DFT results

r²SCAN+rVV10 predicts that H2 adsorbed on a full inhibitor layer of (dimethylamino)trimethylsilane (bound by SiMe3(NMe2) + H* → SiC3H9* + C2H7N; 2.8 per nm²) on amorphous SiO2 with 4.1 OH per nm² (1.45 nm² cell) (remark: one patch of a glass that a learned potential made; the slab has a lower form) has a minimum distance between hydrogen atoms of the molecule and surface hydrogen atoms of 2.66 Å and a net Bader charge of the adsorbed molecule of 0.00 e.
r²SCAN+rVV10 gives (1,3-cyclohexadiene)(p-cymene)ruthenium adsorbed on Si(100)-(2×1), with one H on each dimer atom (1.18 nm² cell) (remark: crowded by its periodic images) a minimum distance between hydrogen atoms of the molecule and surface hydrogen atoms of 2.16 Å.
r²SCAN+rVV10 gives tetrakis(dimethylamido)hafnium adsorbed on a full inhibitor layer of trichloro(propyl)silane (bound by Si(nPr)Cl3 + H* → SiC3H7Cl2* + HCl; 2.5 per nm²), less one molecule per cell, on a-HfO2 (6.7 OH/nm²) (1.19 nm² cell) (remark: one patch of a glass that a learned potential made) a minimum distance between hydrogen atoms of the molecule and surface hydrogen atoms of 1.98 Å, a vertical distance of the precursor's Hf above the undisturbed layer's highest heavy atom of -0.1 Å and a net Bader charge of the adsorbed molecule of 0.01 e.
r²SCAN+rVV10 predicts that H2 adsorbed on a full inhibitor layer of bis(dimethylamino)dimethylsilane (bound by SiMe2(NMe2)2 + H* → SiC4H12N* + C2H7N; 3.1 per nm²) on amorphous Ta2O5 with 4.7 OH per nm² (1.27 nm² cell) (remark: one patch of a glass that a learned potential made; the slab has a lower form) has a minimum distance between hydrogen atoms of the molecule and surface hydrogen atoms of 2.75 Å and a net Bader charge of the adsorbed molecule of 0.00 e.
r²SCAN+rVV10 predicts that (2,4-dimethylpentadienyl)(ethylcyclopentadienyl)ruthenium adsorbed on a full inhibitor layer of butanal (bound by butanal → C4H8O*; 0.9 per nm²) on a-Si3N4 with 4.3 NH2/nm² and 4.3 NH/nm² (1.16 nm² cell) (remark: crowded by its periodic images; one patch of a glass that a learned potential made; the slab has a lower form) has a minimum distance between hydrogen atoms of the molecule and surface hydrogen atoms of 1.96 Å, a vertical distance of the precursor's Ru above the undisturbed layer's highest heavy atom of -1.6 Å and a net Bader charge of the adsorbed molecule of 0.02 e.
r²SCAN+rVV10 predicts that tricarbonyl(trimethylenemethane)ruthenium adsorbed on Si0.5Ge0.5(100)-2×1 surface with one hydrogen atom bonded to each end of every dimer (1.22 nm² cell) (remark: one random arrangement of the alloy) has a minimum distance between hydrogen atoms of the molecule and surface hydrogen atoms of 2.17 Å.
r²SCAN+rVV10 predicts that bis(cyclopentadienyl)ruthenium adsorbed on H-passivated 4H-SiC(0001) with one H atom per top-layer Si (0.98 nm² cell) (remark: on the hexagonally stacked one of this polytype's two terraces) has a minimum distance between hydrogen atoms of the molecule and surface hydrogen atoms of 2.42 Å and a net Bader charge of the adsorbed molecule of -0.01 e.
r²SCAN+rVV10 gives H2 adsorbed on a full inhibitor layer of ethanethiol (bound by EtSH → C2H5S* + ½ H2; 6.3 per nm²) on bare Ru(0001) (1.57 nm² cell) a minimum distance between hydrogen atoms of the molecule and surface hydrogen atoms of 2.39 Å and a net Bader charge of the adsorbed molecule of 0.00 e.
r²SCAN+rVV10 predicts that H2 adsorbed on a full inhibitor layer of (dimethylamino)trimethylsilane (bound by SiMe3(NMe2) + H* → SiC3H9* + C2H7N; 3.0 per nm²) on monoclinic ZrO2(-111), hydroxylated (4.5 bridging OH per nm²) (1.33 nm² cell) has a minimum distance between hydrogen atoms of the molecule and surface hydrogen atoms of 2.75 Å and a net Bader charge of the adsorbed molecule of 0.00 e.
r²SCAN+rVV10 gives (cyclopentadienyl)tris(dimethylamido)hafnium adsorbed on AlN(0001) with 3/4 ML NH2 and 1/4 ML NH3 on the top-layer Al atoms (1.00 nm² cell) (remark: the polar slab has an unscreened field) a minimum distance between hydrogen atoms of the molecule and surface hydrogen atoms of 2.15 Å and a net Bader charge of the adsorbed molecule of -0.01 e.